Computed values

Mg-Hf-Pt compound MgHfPt6 in #123 | DFT-r2SCAN | L* (CIELAB colour) 80 | color coordinate a* 0.00 | CIELAB b* -6 | C* 6
Ba-Au-Zn-Ga compound Ba2AuZn6Ga in #12 | DFT-r2SCAN | Ga 4s orbital occupancy per atom 1.6 | band center ε_4s − EF of occupied Ga states -6.47 eV | Ga 4p orbital occupancy per atom 3.7 | band center ε_4p − EF of occupied Ga states -2.66 eV